Q: What does r²SCAN give for an O atom (bonded to 2 In and 2 Zn; 3.45 Å from the defect) at an O vacancy (charge 0; the missing O was bonded to 1 In, 1 Ga and 1 Zn; nearest metals In at 1.6 Å, Ga at 1.7 Å, Zn at 1.8 Å, In at 3.7 Å and Zn at 4.0 Å) in amorphous InGaZnO4 of low density (4.75 g/cm³) (remark: such values missed their lab check; a learned potential made the glass)?
A: The quadrupole coupling C_Q of ¹⁷O is 1.94 MHz and the field-gradient asymmetry η is 0.36.